DFT results

- isolated neutral P–Xe atom pair, lowest potential curve found, separated-atom asymptote set to zero: scalar-relativistic Hartree-Fock (remark: not checked against measurements) interatomic potential at 3.25 Å 0.376 eV, interatomic potential at 3.5 Å 0.193 eV, interatomic potential at 3.75 Å 0.098 eV
- isolated neutral Br–La atom pair, lowest potential curve found, separated-atom asymptote set to zero: scalar-relativistic LDA (remark: not checked against measurements) interatomic potential at 0.7 Å 935.5 eV, interatomic potential at 0.8 Å 561.9 eV, interatomic potential at 0.9 Å 354.5 eV, interatomic potential at 1 Å 233.8 eV, interatomic potential at 1.1 Å 158.1 eV, interatomic potential at 1.2 Å 108.1 eV